Computed values

rev-vdW-DF2 gives Br1 H2 I3 Y2 [P3̄m1] (P3̄m1-type order, 5% pairs of dissimilar atoms) a configurational energy relative to the ordered P3m1 structure containing 20% unlike pairs of -0.143 meV atom⁻¹.
GFN1-xTB (tight binding) gives indium gallium aluminum arsenide (In₂Ga₃Al₃As₈) [P3m1] (P3m1-type order, 40% pairs of dissimilar atoms) a configurational energy relative to the ordered P3m1 structure containing 20% unlike pairs of -3.915 meV atom⁻¹.